crystal & symmetry & method & formation energy [eV atom⁻¹] \\
\hline
Nb2Pd3Pt3 & #47 & r²SCAN & -0.60 \\
Al7NSb6 & I-4m2 & MS0 & -0.17 \\
Ta2V & #139 & SevenNet-0 (machine-learned potential) & -0.02 \\
Ba6Zn2CdIn3 & Immm & PET-OMat-S (machine-learned potential) & -0.32 \\